DFT results

bare Rh(111), surface Rh atom (bonded to 9 Rh, and to O of the adsorbate; 0.1 Å above the adsorbate-free surface's top heavy atom; one of 6 alike) beside reacted O3 (split into O (on Rh) and O2 (on Rh)), coverage 1.01 per nm²
functional: PBEsol ΔSCF on r²SCAN+rVV10 geometries
remark: other products may be lower
Rh 3d5/2 BE (vs. E<sub>F</sub>, one-point calibration to experiment): 307.05 eV
Rh 3d5/2 CLS relative to the substrate component: -0.17 eV